DFT results

We ran HSE06 ΔSCF on a Ga atom (bonded to 4 O at 1.81 to 1.90 Å; 0.4 Å into the amorphous In3GaZn2O8 from the interface) in a stack of amorphous In3GaZn2O8 with an amorphous Al2O3 overlayer (remark: atoms' shifts narrowly missed their lab check; one small model of the interface) and found that its Ga 2p binding energy shift relative to the average inside the amorphous In3GaZn2O8 is -0.07 eV.
We ran r²SCAN ΔSCF on HSE06 geometries on a Ga atom (bonded to 3 N at 1.93 to 1.94 Å; 2.0 Å from the defect's centre; 1.6 Å into the GaN from the interface at the N face (000-1) of GaN) at an N vacancy (charge +1; 0.9 Å into the GaN from the interface at the N face (000-1) of GaN) in a stack of coherent epitaxial film of Al0.25Ga0.75N on the (0001) surface of GaN (remark: atoms' shifts narrowly missed their lab check; one small model of the interface; the alloy is an ordered stand-in) and found that its Ga 2p chemical shift relative to the same atom in the absence of the defect is 0.49 eV.
We ran LAK ΔSCF on r²SCAN geometries on a Ga atom (with a share of the trapped electrons; neighbours O at 1.92, 1.99, 2.06 and 2.16 Å; nearest metal Ga at 2.56 Å; 1.7 Å from the defect) at an O vacancy (charge 0; the missing O was bonded to 1 In and 2 Ga; nearest metals Ga at 1.7 Å, Ga at 1.7 Å, In at 2.5 Å, In at 2.9 Å and Ga at 3.2 Å) in amorphous In-Ga-O with In:Ga = 1:1 (remark: not checked against measurements; a learned potential made the glass) and found that its Ga 2p BE shift vs. mean Ga BE of the defect-free film is -0.38 eV.
When a nearest-neighbor Sn_{Ga}–N_{i} pair in GaN (charge 0, atom: Ga with 5 N at 1.94 to 2.00 Å, 2.0 Å from the defect) is calculated with PBEsol ΔSCF on r²SCAN geometries (remark: such values missed their lab check, which had only other elements), the Ga 2p core-level shift relative to the perfect crystal is -0.33 eV.